Computed values

LAK on r2SCAN geometries predicts that an O atom (neighbours Ga at 1.80 Å (which has 4 O), Ga at 1.92 Å (4 O), In at 2.24 Å (4 O); 1.96 Å from the defect) at an O vacancy (charge +1; the missing O was bonded to 1 In and 2 Ga; nearest metals In at 1.7 Å, Ga at 1.8 Å, Ga at 2.3 Å, Ga at 3.2 Å and Ga at 3.6 Å) in amorphous InGaZnO4 of low density (4.75 g/cm³) (remark: a learned potential made the glass; this form is never the stable one in HSE06) has a net s spin on the atom (in its PAW sphere) of 0.006 electrons and a net p spin on the atom (in its PAW sphere) of 0.043 electrons.